| Formula | Symmetry | System | Method | Density of electronic states g(E) within roughly 0.4 eV on either side of the Fermi level [states/eV per atom] |
|---|---|---|---|---|
| Sr3Au9Ag2 | #12 | - | WC | 0.283 |
| Sn3Si5C6Ge2 | #1 | Al-on-Si substitution (site 5 of 5), 1 of 10 replaced | LDA | 0.048 |